formula; space group; theory; remark; top optical phonon [cm⁻¹]
MgMnTe2; #122; DFT-r2SCAN; without LO-TO splitting; 252